DFT results

DFT-r2SCAN run on amorphous InGaZnO4 of low density (5.53 g/cm³), Zn atom (with a share of the trapped electrons; neighbours O at 1.98, 2.20 and 2.23 Å; nearest metal Ga at 2.42 Å; 1.77 Å from the defect) at an O vacancy (charge 0; the missing O was bonded to 1 Ga and 2 Zn; nearest metals Ga at 1.4 Å, Zn at 1.8 Å, Ga at 2.9 Å, Zn at 3.1 Å and Ga at 3.8 Å) (remark: such values missed their lab check; a learned potential made the glass) finished: ⁶⁷Zn C_Q = -32.3 MHz, asymmetry η_Q of the quadrupole coupling tensor = 0.13